{"compound": "SiN2", "space_group": "I-4m2, no. 119", "method": "r²SCAN", "theoretical direct band gap [eV]": 1.17}
{"compound": "GdCu3O3", "space_group": "P2/c, no. 13", "method": "r²SCAN", "formation energy [eV/atom]": -1.6}